Crystal  Symmetry  Theory  Remark  Formation enthalpy [eV atom⁻¹]
MnWPt₁₀  C2/m  r2SCAN meta-GGA  not the ground state  -0.30
Ba₂AuCu  Amm2  DFT (PBEsol)  -  -0.34
MoNi₃  Pm-3n  LAK  doubtful: it includes the strain energy of another functional's geometry  0.13
Heusler NbCo₂Al  Fm-3m  optB88-vdW  -  -0.45
SbGa₃N₂As₂  P3m1  PET-MAD-S 1.6 (machine-learned potential)  doubtful: this method may have relaxed the cell to another structure than the given one  -0.09
Zn₄SbPN₆  Cm  HSE06 hybrid DFT  -  -0.15
MgCd₃SeTe₃  R3m  DFT-LDA  doubtful: it includes the strain energy of another functional's geometry  -0.52
BaAgBr₆  R-3m  r2SCAN meta-GGA  -  -1.10
VMoNbC₃  Imm2  PET-OMat-S (machine-learned potential)  -  -0.28
TlHCl₂  R-3m  RPA@r2SCAN  -  -0.77
CdSnGe₂O₆  R3  HSE06 hybrid DFT  doubtful: it includes the strain energy of another functional's geometry  -1.43
Bi4Se4I3Br  Cm  HSE06+D3(BJ)  -  -0.62